First-principles data

H4Hg2N2BrCl (Pmm2, orthorhombic) / DFT (PBEsol) / electron effective mass m* 0.55 m₀